Formula  Space group  Functional  Interband ε_2 averaged over 800–2500 nm
LaZn2Ga2  P4/nmm, No. 129  r2SCAN  28
Ba3Pd2As4  C2/m, No. 12  r2SCAN+rVV10  8.5
NiRh4Ir5  P4/mmm, No. 123  r2SCAN  69
Zr4AuSnC2  P-6m2  r2SCAN  31
CaGa2Ge  Pnma, No. 62  r2SCAN  33
Mg2AgAu3  C2/m, No. 12  r2SCAN  45
Ba2AuGe  P2_1/m, No. 11  r2SCAN  15
ZrNbAl  I4/mmm, No. 139  r2SCAN  34